α-cristobalite SiO2(101) with 4.9 single silanols per nm², etch step (*O)SiCl3 + Cl2(g) → *OCl + SiCl4(g) (Cl2 breaking the last Si-O back bond; once the site has reacted with 2 HCl), 1.63 nm² cell by r2SCAN+rVV10 (remark: not checked against measurements) => E_ads of the reactant (negative if bound) -0.31 eV, E_rxn (non-interacting products minus non-interacting reactants) 1.46 eV, final-state energy relative to the separated reactants (products still adsorbed) 1.09 eV, desorption energy of the gas-phase product 0.37 eV